Simulation summary

- orthorhombic copper indium sulfide (CuInS2) (Pnma, No. 62), (100) facet, thickness t = 6.4 Å: HSE electron affinity 4.22 eV [measured: CuInS2 (chalcopyrite, I-42d): electron affinity = 4.04 eV]
- CsAgCl2 (P4/nmm), (100) surface, 7.4 Å film: HSE electron affinity 2.36 eV
- ScCuSe2 (C2/m), (100) surface, 12.5 Å film: HSE electron affinity 3.74 eV
- Ga2Ti2O7 (P21/c), (010) surface, 4.9 Å film: r²SCAN+D3(BJ)-ATM electron affinity 4.08 eV
- AlB3N4 (R3m), (11-20) surface, 5.4 Å film: HSE electron affinity 1.83 eV
- HgSe2Te, two-dimensional structure: DFT-LDA electron affinity 4.20 eV
- monoclinic hafnium vanadium oxide (HfVO4) (P2/c, No. 13), (010) facet, thickness t = 15.3 Å: r²SCAN+D3(BJ)-ATM electron affinity 5.34 eV
- Sb2SeTe2 (P21/m), sheet, 3 layers: DFT-LDA electron affinity 4.76 eV
- monoclinic gallium chloride (GaCl) (C2/m, No. 12), two-dimensional structure, 2-layer: HSE06+D3 electron affinity 3.61 eV
- trigonal lead zinc telluride (PbZnTe2) (P3m1, No. 156), two-dimensional structure, 1 ML: GGA-PBEsol (remark: doubtful) electron affinity 4.34 eV
- trigonal rubidium magnesium chromium bromide (RbMgCrBr6) (P312, No. 149), (11-20) facet, thickness t = 6.6 Å: GGA-PBEsol electron affinity 5.56 eV
- RbKCaH4 (I4mm), (100) surface, 11.0 Å film: HSE electron affinity 0.71 eV